Simulation summary

When the etch step (*Si)(*SiH)2SiF + HF(g) + HF(g) → (*SiH)2SiF2 + *SiH + HF(g) (HF breaking the Si-Si back bond, with a second HF as the proton's relay) on Si(110) with a monolayer of H (one on each outermost Si atom) (1.25 nm² cell) is calculated with r2SCAN+rVV10 (remark: not checked against measurements), the co-adsorption energy of both molecules before reaction (negative if bound) is -0.74 eV, the reaction energy (from the separated reactants to the separated products) is -1.01 eV, the reaction energy (from the separated reactants to the adsorbed products, before desorption) is -1.26 eV and the desorption energy of the gaseous product is 0.26 eV.